Q: What does ωB97M(2) with measured sublimation enthalpies give for the reaction Mo(N(CH3)2)4(g) + 0.3429 CH3CH2I(g) + 4/5 H2(g) → Mo(s) + 24/7 HN(CH3)2(g) + 0.3429 CH2CHI(g) + 2/7 C2H6(g) + 4/7 HCN(g) (remark: the same calculation in ωB97M-V missed its lab check)?
A: The reaction enthalpy at 298 K is -0.78 eV.

Q: What does ωB97M(2) with measured sublimation enthalpies give for the reaction IrCp(CO)2(g) + 2 H2O(g) → Ir(s) + 3/4 CpH(g) + 3/4 CO2(g) + 5/2 CO(g) + 9/4 H2(g) (remark: the same calculation in ωB97M-V missed its lab check)?
A: The reaction enthalpy at 298 K is 2.58 eV.

Task: estimate the ωB97M(2) with measured sublimation enthalpies result for the reaction Ru(CH2CHCH2)2(cod)(g) + 6 HCHO(g) → Ru(s) + 7 C2H2(g) + 6 CO(g) + 10 H2(g) (cod: 1,5-cyclooctadiene) (remark: the same calculation in ωB97M-V missed its lab check).
Answer: reaction enthalpy at 298 K 15.30 eV

Q: What does CCSD(T) with measured sublimation enthalpies give for the reaction Rh(acac)(cod)(g) + 63/4 O2(g) → Rh(s) + 11 CO2(g) + 2 CO(g) + 19/2 H2O(g) (acac: acetylacetonate, cod: 1,5-cyclooctadiene)?
A: The reaction enthalpy at 298 K is -68.71 eV.